Calculated properties

| Formula | Case | Method | d(Si-As) of the new bond, product [Å] | d(N-Ga) of the new bond, product [Å] |
|---|---|---|---|---|
| bare GaAs(110) | reaction SiH3(NiPr2) → SiH3* + NiPr2* (dissociative adsorption), 1.35 nm² cell | r2SCAN+rVV10 | 2.34 | 1.86 |